orthorhombic Rh4Pd (No. 71), (001)-oriented surface, t_film = 6.7 Å by HSE => work function 4.5 eV
tetragonal VIr2 (No. 141), (001)-oriented surface, t_film = 5.8 Å by GGA-PBEsol => work function 5.1 eV
GaSF (P3m1) by rVV10 => mean electron effective mass 0.26 electron masses
triclinic HfAt4 (No. 2), Bi_Hf, 1 in every 6 substituted by GGA-PBEsol => theoretical widest gap near the Fermi level 1.540 eV, theoretical gap between filled and empty levels 0.000 eV